Computed values

Crystal  Space group  Case  Method  Remark  Result
AsBiCa₄O  I4mm, tetragonal  N replacing O, 1 in 5  r2SCAN  -  substitution energy E_sub 4.84 eV
CsH  P-6m2  neutral H vacancy, 36-atom cell  r2SCAN  -  net spin magnetic moment per cell 1 Bohr magnetons; largest local spin magnetic moment μ_spin 0.018 Bohr magnetons
CoMnS3  P21/m  (010) surface, 8.2 Å film  LDA  doubtful  electronic density of states near the Fermi level (within about 0.2 eV) 0.717 states/eV per atom; electron spin polarization in an energy window around EF -17.21 %; largest local spin magnetic moment μ_spin 1.929 Bohr magnetons
Fe3Al2  Fdd2  -  r2SCAN  -  total magnetic moment per atom 1.41 μB per atom
Al₆As₆GaP  R3m, rhombohedral  neutral antisite As on the Al sublattice (site 3 of 6), 42-atom cell, from the pure elements  HSE06  doubtful: it includes the strain energy of another functional's geometry  E_form 2.79 eV
LaOSe  Cmce, orthorhombic  -  r2SCAN  -  average electron effective mass 0.49 m_0
Fe₂Sb₃  R-3c, rhombohedral  (10-11) facet, 7.8 Å film  AM05  doubtful: it includes the strain energy of another functional's geometry  surface energy 1.33 J/m^2
hP16-WB3  P63/mmc  neutral B vacancy, 48-atom cell  mBEEF  -  electronic density of states near the Fermi level (within about 0.4 eV) 0.125 states/eV per atom
CrMo₄  I4/m, tetragonal  -  PBEsol  -  bulk elastic modulus 277 GPa
NbPt6In  P4/mmm  -  PBEsol  -  electronic density of states near the Fermi level (within about 0.4 eV) 0.404 states/eV per atom
GeNiPd  P4/nmm, tetragonal  Sb replacing Pd, 1 in 8  HSE06  -  electronic density of states near the Fermi level (within about 0.4 eV) 0.282 states/eV per atom
CuMnS₄Zr  Imma, orthorhombic  neutral antisite Cu on the Zr sublattice, 28-atom cell  PBEsol+DMFT  -  maximum long-time d-shell magnetic moment in the paramagnetic phase 3.629 Bohr magnetons; largest instantaneous d-shell moment m_inst 3.804 Bohr magnetons
Ni₄PtSc₅  P4/mmm, tetragonal  (110) facet, 8.9 Å film  PBEsol  -  work function φ 3.55 eV
MgPbSSe  P-6m2, hexagonal  -  PBEsol  without LO-TO splitting  maximum zone-center phonon frequency (no LO-TO splitting) 347 cm⁻¹
Br₁₀NiY₆  P-1, triclinic  (001) facet, 8.3 Å film  HISS  -  theoretical VBM–CBM gap 1.35 eV
Al₃Sc₂Zn  R-3m, rhombohedral  Nb replacing Sc, 1 in 8  BEEF-vdW  -  electronic density of states near the Fermi level (within about 0.4 eV) 0.657 states/eV per atom